{"compound": "Ge-doped rutile TiO2 (3 Ge replacing Ti in 8 formula units)", "system": "one quasi-random cell, stress-free, space group C2/m", "method": "DD-PBE0 on r2SCAN+rVV10 geometries", "remark": "not checked against measurements", "computed E_gap [eV]": 3.17}
{"compound": "pristine (100) surface of TiN", "system": "reaction MoO2Cl2 → MoO2Cl* + Cl* at a full inhibitor layer of thiophene (bound by thiophene → C4H3S* + ½ H2; 3.9 per nm²), less one molecule per cell,, 1.78 nm² cell", "method": "rev-vdW-DF2//r2SCAN+rVV10", "remark": "not checked against measurements; its electronic state is in doubt; the inhibitors move aside, over an unknown barrier", "ΔE‡ relative to the separated reactants [eV]": -2.91, "Ea from the adsorbed state [eV]": 0.77, "change in transition-state energy on inhibition, inhibited minus uninhibited, most favourable site on each surface [eV]": 0.34, "reaction energy to the adsorbed products, relative to the separated reactants [eV]": -3.30}
{"compound": "an extra Na atom in borosilicate glass with four B to 15 Si", "system": "charge +1, mean over cells", "method": "r²SCAN", "remark": "not checked against measurements; the glass is a bond-switching model", "barrier for 10 Å migration out of its deepest site [eV]": 0.48}
{"compound": "bare Cu(111)", "system": "surface Cu atom (bonded to 9 Cu, and to Hf of the adsorbate; 0.1 Å below the adsorbate-free surface's top heavy atom; one of 2 alike) beside intact adsorbed HfF4, coverage 1.14 per nm²", "method": "PBEsol ΔSCF on r2SCAN+rVV10 geometries", "remark": "its lab check passed, but had no case like this", "Cu 2p3/2 binding energy (referenced to the Fermi level, calibrated to one measured line) [eV]": 932.79, "Cu 2p3/2 relative binding energy (substrate line set to zero) [eV]": -0.03}
{"compound": "indium zinc oxide (amorphous, 1 In per 5 Zn)", "system": "O atom (neighbours Zn at 1.88 Å (which has 3 O), Zn at 1.95 Å (4 O), Zn at 1.97 Å (4 O); 2.62 Å from the defect) at interstitial H (charge 0; as H on metal; nearest metals Zn at 1.7 Å, Zn at 1.7 Å, Zn at 2.4 Å, Zn at 2.5 Å and Zn at 2.9 Å)", "method": "r²SCAN", "remark": "a learned potential made the glass; the structure isn't a minimum in HSE06; this form is never the stable one in HSE06", "s-channel spin population in the atom's projector augmented-wave sphere [electrons]": 0.002, "l = 1 projected spin population in the atom's PAW augmentation sphere [electrons]": 0.083}
{"compound": "polar Pca2₁ ZrO2 with cation-site fractions of 3.12% Mg and 3.12% W", "system": "stress-free, one quasi-random Zr30MgWO64 cell, single domain, axis 1 the long one and 3 along the polarization as counted from fluorite", "method": "r²SCAN", "remark": "not checked against measurements", "e33 piezoelectric coefficient [C m⁻²]": -1.72, "e31 piezoelectric coefficient [C m⁻²]": -2.64, "e32 piezoelectric coefficient [C m⁻²]": -2.09, "e15 piezoelectric coefficient [C m⁻²]": -0.40, "e24 piezoelectric coefficient [C m⁻²]": 0.70}
{"compound": "Ag substituting for Al at the Σ3 (112)[1-10] symmetric tilt grain boundary in CsCl-type RuAl", "system": "one solute atom per 0.87 nm²", "method": "GGA-PBEsol", "remark": "not checked against measurements; a lower, rearranged form isn't counted", "solute binding energy at the most stable site relative to a substitutional site in bulk RuAl, negative if bound [eV]": -0.58}
{"compound": "the reaction Ru(EtCp)(dmpd)* → Ru(CH3C(CH)CHC(CH2)CH3)(EtCp)* + H* on Ru(0001) precovered with 1.3 dmpd per nm²", "system": "1.59 nm² cell, dmpd: 2,4-dimethylpentadienyl", "method": "r2SCAN+rVV10//rev-vdW-DF2", "remark": "the same calculation in rev-vdW-DF2 missed its lab check on clean surfaces' barriers; it binds differently on the clean surface", "TS energy shift, covered minus clean surface, gas-referenced [eV]": 0.68}
{"compound": "Al(C2H5)Cl(ads) → Al(C2H5)(ads) + Cl(ads) on Al3Sc(111) with mixed Al/Sc termination", "method": "harmonic transition-state theory on r2SCAN+rVV10//rev-vdW-DF2", "remark": "the same calculation in rev-vdW-DF2 missed its lab check on barriers", "lg(k_fwd/s⁻¹) at 200 °C": 10.5, "lg(k_fwd/s⁻¹) at 300 °C": 10.9, "lg(k_fwd/s⁻¹) at 400 °C": 11.2, "common logarithm of the rate constant of the back reaction in s⁻¹ per site, at 300 °C and unit coverages": 10.8}
{"compound": "3C-SiC", "system": "Co_C defect, charge +1, Co relaxed off the site, like an interstitial beside a vacancy, no free-carrier scattering, 1e20 defects/cm³", "method": "HSE06 (partly with r2SCAN force constants) + T-matrix and Boltzmann transport", "remark": "the same calculation in r2SCAN missed its lab check on dopants that give free carriers; the defect's scattering is probably a little low; may not be converged in the phonon mesh; from a small supercell, whose images affect the defect strongly; rough, as a distortion around the defect is nearly unstable", "lattice thermal conductivity κL at 200 K [W/(m K)]": 194, "lattice thermal conductivity κL at 400 K [W/(m K)]": 135, "lattice thermal conductivity κL at 600 K [W/(m K)]": 106}
{"compound": "electron-impact ion-pair dissociation of gas-phase [AlI3]2 into AlI3⁺ and AlI3⁻", "method": "B2GP-PLYP-D3(BJ)//ωB97X-D3(BJ)", "remark": "not checked against measurements", "thermochemical threshold Eth(0 K) [eV]": 8.81}
{"compound": "OH-terminated amorphous TiO2 (4.1 OH nm⁻²)", "system": "reaction O-H* + MoO2Cl2 → O-MoO2Cl* + HCl at a full inhibitor layer of (dimethylamino)trimethylsilane (bound by SiMe3(NMe2) + H* → SiC3H9* + C2H7N; 3.4 per nm²), less one molecule per cell,, 1.46 nm² cell, gas at 10 Pa", "method": "transition-state theory on optB88-vdW//r2SCAN+rVV10", "remark": "not checked against measurements; one patch of a glass that a learned potential made; with estimated vibrations", "common logarithm of the net per-site reaction rate in s⁻¹ at 250 °C, competition from other reactions ignored": 0.4, "common logarithm of the net per-site reaction rate in s⁻¹ at 400 °C, competition from other reactions ignored": 0.0, "common logarithm of the net per-site reaction rate in s⁻¹ at 550 °C, competition from other reactions ignored": -0.3}
{"compound": "w-Al0.75Sc0.25N:Ga with Ga at 16.7% of cation sites", "system": "(0001) film at +3% biaxial strain, one quasi-random Al28Sc12Ga8N48 cell", "method": "GGA-PBEsol", "remark": "not checked against measurements", "open-circuit longitudinal sound velocity along the c axis [km/s]": 8.03}
{"compound": "•C≡Si3 defect near the Al2O3/4H-SiC(0001) interface", "system": "1.0 Å into the 4H-SiC from interface 2, the C face, (000-1), of 4H-SiC against Al2O3, total charge +1, reaction: among the atoms of C-H + H in a bond of the channel, a step that breaks C-Si, C-H and Si-H and forms C-H, C-Si and O-Al", "method": "r²SCAN", "remark": "one path at one site in one model; a more direct path may be much lower; the same calculation in HSE06 missed its lab check", "energy of the transition state relative to the neutral dangling bond alone, H2 in the gas and a hole at the valence edge of 4H-SiC [eV]": -0.52}
{"compound": "Si–Ge bond-breaking step in the wet etching of SiGe (modeled by the SiH2(GeH3)-GeH3 cluster) by aqueous HF with acetic acid", "system": "3 further explicit waters, etchant at 1 mol/L, its parts already together, associative path", "method": "ωB97M-V/SMD//B3LYP-D4", "remark": "this method missed its lab check", "electronic energy of the post-reaction complex with respect to the separated reactants [kJ mol⁻¹]": -87.9}
{"compound": "w-Al0.67Sc0.33N:Ga with Ga at 16.7% of cation sites", "system": "stress-free, one quasi-random Al24Sc16Ga8N48 cell, single domain", "method": "r²SCAN", "remark": "not checked against measurements", "e33 piezoelectric coefficient [C m⁻²]": 2.23, "e31 piezoelectric coefficient [C m⁻²]": -0.67, "e15 piezoelectric coefficient [C m⁻²]": -0.24, "e31,f [C m⁻²]": -1.97}